DFT results

Q: What does PBE+D3(BJ) give for orthorhombic Al2Ga2Sb3Bi [Pmm2] (remark: doubtful: it includes the strain energy of another functional's geometry)?
A: The energy of mixing from Ga4Sb3Bi and Al4Sb3Bi in the Pmm2 structure is 3.717 meV/atom.